Calculated properties

Task: estimate the B3LYP-D4/C-PCM result for the second transition state in the aqueous oxidation of the Si-Si bond of SiH2(OH)-Si(SiH3)3 (a cluster model of silicon) by H2O2 (3 further explicit waters, etchant at 1 mol/L, multistep oxidation; at this point: 2 H transfers).
Answer: distance between the central Si and the leaving Si 2.393 Å and imaginary frequency magnitude 440 cm⁻¹

Q: What does B3LYP-D4/C-PCM give for the intermediate in the aqueous oxidation of the Si-Si bond of SiF-Si across the dimer of a nine-atom cage cut from Si(100) and capped with H (a cluster model of silicon) by H2O2 (3 further explicit waters, etchant at 1 mol/L, multistep oxidation; at this point: adduct)?
A: The distance between the central Si and the leaving Si is 2.530 Å, the d(Si–O) of the new bond is 1.773 Å and the ∠(new ligand–central atom–leaving group) is 79 °.

Q: What does B3LYP-D4/C-PCM give for the second transition state in the aqueous cleavage of the Si-Si bond of Si(OH)-Si at a corner of a ten-atom cage cut from silicon and capped with H, as on a (111) face (a cluster model of silicon) by OH⁻ (3 further explicit waters, etchant at 1 mol/L, direct path with no adduct; at this point: H transfer)?
A: The distance between the central Si and the leaving Si is 4.151 Å and the imaginary frequency magnitude is 959 cm⁻¹.

Q: What does B3LYP-D4/C-PCM give for the intermediate in the aqueous cleavage of the Si-Si bond of SiH(SiH3)2-SiH3 (a cluster model of silicon) by two HF (3 further explicit waters, etchant at 1 mol/L, its parts already together, associative path; at this point: adduct)?
A: The distance between the central Si and the leaving Si is 2.344 Å, the d(Si–F) of the new bond is 1.777 Å and the ∠(new ligand–central atom–leaving group) is 95 °.

Q: What does B3LYP-D4/C-PCM give for the second intermediate in the aqueous cleavage of the Si-Si bond of Si(SiH3)2(OH)-SiH3 (a cluster model of silicon) by HF2⁻ (4 further explicit waters, etchant at 1 mol/L, associative path; at this point: with the bond broken and a new group on the center)?
A: The distance between the central Si and the leaving Si is 3.984 Å, the d(Si–F) of the new bond is 1.653 Å and the ∠(new ligand–central atom–leaving group) is 178 °.

Task: estimate the B3LYP-D4/C-PCM result for the first transition state in the aqueous oxidation of the Si-Si bond of Si(OH)-Si across the dimer of a nine-atom cage cut from Si(100) and capped with H (a cluster model of silicon) by HO2⁻ (3 further explicit waters, etchant at 1 mol/L, multistep oxidation; at this point: Si-O forms).
Answer: distance between the central Si and the leaving Si 2.379 Å, imaginary frequency magnitude 103 cm⁻¹, silicon–oxygen separation along the forming bond 2.350 Å and angle between the forming bond and the leaving-group bond 79 °

Q: What does B3LYP-D4/C-PCM give for the first transition state in the aqueous cleavage of the Si-Si bond of Si(OSiH3)2(SiH3)-SiH3 (a cluster model of silicon under its native oxide) by OH⁻ (3 further explicit waters, etchant at 1 mol/L, associative path; at this point: Si-O forms and H transfer)?
A: The distance between the central Si and the leaving Si is 2.344 Å, the imaginary frequency magnitude is 717 cm⁻¹, the silicon–oxygen separation along the forming bond is 2.741 Å and the angle between the forming bond and the leaving-group bond is 73 °.

Task: estimate the B3LYP-D4/C-PCM result for the intermediate in the aqueous cleavage of the Si-Si bond of Si(GeH3)2(OH)-SiH3 (a cluster model of SiGe) by HF (3 further explicit waters, etchant at 1 mol/L, associative path; at this point: adduct).
Answer: distance between the central Si and the leaving Si 2.349 Å, d(Si–F) of the new bond 1.791 Å and ∠(new ligand–central atom–leaving group) 92 °

Q: What does B3LYP-D4/C-PCM give for the third transition state in the aqueous cleavage of the Si-Si bond of Si(SiH3)(OH)F-SiH3 (a cluster model of silicon) by HF (3 further explicit waters, etchant at 1 mol/L, associative path; at this point: H transfer)?
A: The distance between the central Si and the leaving Si is 4.361 Å and the imaginary frequency magnitude is 368 cm⁻¹.

Q: What does B3LYP-D4/C-PCM give for the intermediate in the aqueous cleavage of the Si-Si bond of Si(OH)3-SiH3 (a cluster model of silicon) by HF2⁻ (1 further explicit water, etchant at 1 mol/L, associative path; at this point: adduct)?
A: The distance between the central Si and the leaving Si is 2.352 Å, the d(Si–F) of the new bond is 1.767 Å and the ∠(new ligand–central atom–leaving group) is 87 °.

Task: estimate the B3LYP-D4/C-PCM result for the second intermediate in the aqueous cleavage of the Si-Si bond of SiH(GeH3)(SiH3)-SiH3 (a cluster model of SiGe) by F⁻ (3 further explicit waters, etchant at 1 mol/L, associative path; at this point: with the bond broken and a new group on the center).
Answer: distance between the central Si and the leaving Si 4.532 Å, d(Si–F) of the new bond 1.683 Å and ∠(new ligand–central atom–leaving group) 131 °

Q: What does B3LYP-D4/C-PCM give for the first transition state in the aqueous oxidation of the Si-Si bond of SiH2(OH)-SiH2BH3⁻ (a cluster model of boron-doped silicon) by H2O2 (3 further explicit waters, etchant at 1 mol/L, multistep oxidation; at this point: Si-O forms and 3 H transfers)?
A: The distance between the central Si and the leaving Si is 2.363 Å, the imaginary frequency magnitude is 567 cm⁻¹, the silicon–oxygen separation along the forming bond is 1.946 Å and the angle between the forming bond and the leaving-group bond is 94 °.

Task: estimate the B3LYP-D4/C-PCM result for the first transition state in the aqueous cleavage of the Si-Si bond of Si(OH)2-Si on an edge of a ten-atom cage cut from silicon and capped with H, as on a (100) face (a cluster model of silicon) by F⁻ (3 further explicit waters, etchant at 1 mol/L, associative path; at this point: Si-F forms).
Answer: distance between the central Si and the leaving Si 2.397 Å, imaginary frequency magnitude 142 cm⁻¹, silicon–fluorine separation along the forming bond 2.169 Å and angle between the forming bond and the leaving-group bond 173 °

Q: What does B3LYP-D4/C-PCM give for the second transition state in the aqueous oxidation of the Si-Si bond of SiH2(SiH3)-SiH3 (a cluster model of silicon) by H2O2 (3 further explicit waters, etchant at 1 mol/L, multistep oxidation; at this point: Si-O forms, Si-Si breaks, O-O breaks and H transfer)?
A: The distance between the central Si and the leaving Si is 2.441 Å, the imaginary frequency magnitude is 536 cm⁻¹, the silicon–oxygen separation along the forming bond is 2.602 Å and the angle between the forming bond and the leaving-group bond is 42 °.

Q: What does B3LYP-D4/C-PCM give for the intermediate in the aqueous cleavage of the Si-Si bond of Si(OH)3-SiH3 (a cluster model of silicon) by HF with HCl (3 further explicit waters, etchant at 1 mol/L, its parts already together, associative path; at this point: adduct)?
A: The distance between the central Si and the leaving Si is 2.355 Å, the d(Si–F) of the new bond is 1.764 Å and the ∠(new ligand–central atom–leaving group) is 87 °.

Task: estimate the B3LYP-D4/C-PCM result for the first transition state in the aqueous cleavage of the Si-Si bond of Si(SiH3)2(OH)-SiH3 (a cluster model of silicon) by OH⁻ (3 further explicit waters, etchant at 1 mol/L, associative path; at this point: Si-O forms and H transfer).
Answer: distance between the central Si and the leaving Si 2.347 Å, imaginary frequency magnitude 612 cm⁻¹, silicon–oxygen separation along the forming bond 2.717 Å and angle between the forming bond and the leaving-group bond 73 °

Q: What does B3LYP-D4/C-PCM give for the transition state in the aqueous cleavage of the Si-Si bond of Si(SiH3)F2-SiH3 (a cluster model of silicon) by HF (no further explicit waters, etchant at 1 mol/L, direct path with no adduct; at this point: Si-F forms, Si-Si breaks and H transfer)?
A: The distance between the central Si and the leaving Si is 2.619 Å, the imaginary frequency magnitude is 1244 cm⁻¹, the silicon–fluorine separation along the forming bond is 2.153 Å and the angle between the forming bond and the leaving-group bond is 79 °.

Q: What does B3LYP-D4/C-PCM give for the second transition state in the aqueous cleavage of the Si-Si bond of SiH2(OH)-Si(SiH3)2GeH3 (a cluster model of SiGe) by F⁻ (3 further explicit waters, etchant at 1 mol/L, associative path; at this point: Si-Si breaks) (remark: the vibrations don't confirm a saddle)?
A: The distance between the central Si and the leaving Si is 2.628 Å.

Q: What does B3LYP-D4/C-PCM give for the first intermediate in the aqueous cleavage of the Si-Si bond of SiH2(OH)-Si(SiH3)(GeH3)2 (a cluster model of SiGe) by HF (3 further explicit waters, etchant at 1 mol/L, associative path; at this point: adduct)?
A: The distance between the central Si and the leaving Si is 2.364 Å, the d(Si–F) of the new bond is 1.813 Å and the ∠(new ligand–central atom–leaving group) is 90 °.

Task: estimate the B3LYP-D4/C-PCM result for the second transition state in the aqueous cleavage of the Si-Si bond of SiH2-SiH2 in the ring SiH2(SiH2)3 (a cluster model of amorphous silicon) by HF (3 further explicit waters, etchant at 1 mol/L, associative path; at this point: Si-Si breaks).
Answer: distance between the central Si and the leaving Si 2.659 Å and imaginary frequency magnitude 48 cm⁻¹

Task: estimate the B3LYP-D4/C-PCM result for the first transition state in the aqueous cleavage of the Si-Si bond of Si(OH)2-Si on an edge of a ten-atom cage cut from silicon and capped with H, as on a (100) face (a cluster model of silicon) by HF2⁻ (3 further explicit waters, etchant at 1 mol/L, associative path; at this point: Si-F forms and H transfer).
Answer: distance between the central Si and the leaving Si 2.396 Å, imaginary frequency magnitude 178 cm⁻¹, silicon–fluorine separation along the forming bond 2.203 Å and angle between the forming bond and the leaving-group bond 173 °

Task: estimate the B3LYP-D4/C-PCM result for the first transition state in the aqueous oxidation of the Si-Si bond of SiH2(OH)-SiH2F (a cluster model of silicon) by peracetic acid (3 further explicit waters, etchant at 1 mol/L, multistep oxidation; at this point: Si-O forms and H transfer).
Answer: distance between the central Si and the leaving Si 2.352 Å and imaginary frequency magnitude 456 cm⁻¹

Q: What does B3LYP-D4/C-PCM give for the intermediate in the aqueous oxidation of the Si-Si bond of Si(OH)F-Si on an edge of a ten-atom cage cut from silicon and capped with H, as on a (100) face (a cluster model of silicon) by peracetic acid (3 further explicit waters, etchant at 1 mol/L, multistep oxidation; at this point: adduct)?
A: The distance between the central Si and the leaving Si is 2.372 Å.

Q: What does B3LYP-D4/C-PCM give for the transition state in the aqueous oxidation of the Si-Si bond of SiH-Si at a corner of a ten-atom cage cut from silicon and capped with H, as on a (111) face (a cluster model of silicon) by H2O2 (3 further explicit waters, etchant at 1 mol/L, one-step oxidation; at this point: 2 Si-O bonds form, Si-Si breaks and O-O breaks)?
A: The distance between the central Si and the leaving Si is 2.424 Å, the imaginary frequency magnitude is 328 cm⁻¹, the silicon–oxygen separation along the forming bond is 2.623 Å and the angle between the forming bond and the leaving-group bond is 44 °.